Computed values

formula & symmetry & case & theory & mean distance from Ti to its 3 nearest neighbours [Å] & mean distance from Hf to its 3 nearest neighbours [Å] \\
\hline
Hf$_{2}$Ti$_{2}$CN & P2, No. 3 & SL with (m, n) = (2, 2) & PBEsol & 2.107 & 2.221 \\